According to PBEsol ΔSCF on r2SCAN+rVV10 geometries, a surface Cu atom (bonded to 9 Cu, and to Ti of the adsorbate; level with the adsorbate-free surface's top heavy atom; Cu-Cu 2.46 to 2.54 Å, Cu-adsorbate Ti 2.61 Å; one of 2 alike) beside the adsorbed product of the step Ti(NMe2)3* → Ti(NMe2)2* + NMe2* (earlier: Ti(NMe2)4 dissociates at its bond to NMe2) on clean Cu(111) (coverage 1.14 per nm²) (remark: its lab check passed, but had no case like this; the product may have lower forms) has a Cu 2p3/2 core-level binding energy relative to E_F (calibrated against one experimental peak) of 932.80 eV and a ΔBE(Cu 2p3/2) vs. the substrate peak of -0.01 eV.